Computed values

Crystal & Space group & Case & Method & Remark & Result \\
\hline
Zn$_2$Ge$_2$P$_3$Sb & C2 & -2.4% uniaxial strain along [010] & PET-MAD-S 1.6 (machine-learned potential) & without LO-TO splitting & top optical phonon 360 cm⁻¹ \\
Ga$_3$AlP$_3$N & R3m & - & PET-OMat-S (machine-learned potential) & - & energy of formation -0.39 eV per atom \\
CsTlTiCl$_5$Br & Imm2 & - & r²SCAN+SOC & - & energy of formation -1.82 eV per atom \\
Mg2TaAlB8 & P6/mmm & - & r²SCAN & - & theoretical band gap 0.00 eV \\
PbAs2Te4 & R-3m & - & DFT-LDA & - & lowest optical phonon at the zone centre (negative if imaginary) 43.97 cm⁻¹ \\
K$_2$AuP & Cmcm & - & PET-OMAD-S (machine-learned potential) & - & lowest optical phonon at the zone centre (negative if imaginary) 44.84 cm⁻¹ \\
ScSH & P-6m2 & - & MS2 & - & energy of formation -1.56 eV per atom \\
WSTe & R3m & +1% biaxial strain in the (0001) plane & rVV10 & - & lowest optical phonon at the zone centre (negative if imaginary) 20.12 cm⁻¹ \\